First-principles data

beta-Ga2O3, vacancy–Ge defect pair (V_O–Ge_Ga)
functional: HSE06
binding energy (positive if they attract) (Fermi level at the conduction band's bottom): 0.45 eV
binding energy (positive if they attract) (between neutral defects): 0.42 eV

rhombohedral LaAlO3 in R-3c, no. 167, Sr–Sr defect pair (Sr_La–Sr_La)
functional: PBE0
remark: the host may rearrange around Sr_La–Sr_La(+1)
binding energy (positive if they attract) (Sr_La(0) + Sr_La(+1) → Sr_La–Sr_La(+1)): 0.33 eV

cubic diamond (C), P–As defect pair (P_C–As_C)
functional: HSE06
remark: As_C–P_C(0) is lower with its parts further apart
binding energy (positive if they attract) (As_C(0) + P_C(0) → As_C–P_C(0)): 0.32 eV

monoclinic ZrO2, Ga–Ca defect pair (Ga_Zr–Ca_Zr)
functional: HSE06
remark: some electrons of Ga_Zr(-3) may be the host's own; a level of Ca_Zr–Ga_Zr may be missing
binding energy (positive if they attract) (Fermi level at the conduction band's bottom): -0.14 eV

quartz (SiO2) in P3_221, no. 154, C–Al defect pair (C_O–Al_Si)
functional: HSE06
remark: Al_Si–C_O(-1) is lower with its parts further apart
binding energy (positive if they attract) (Al_Si(-1) + C_O(0) → Al_Si–C_O(-1)): -0.42 eV

theta-Al2O3, vacancy–Hf defect pair (V_O–Hf_Al)
functional: r2SCAN
remark: Hf_Al–v_O(+3) is lower with its parts further apart
binding energy (positive if they attract) (Hf_Al(+1) + v_O(+2) → Hf_Al–v_O(+3)): -1.25 eV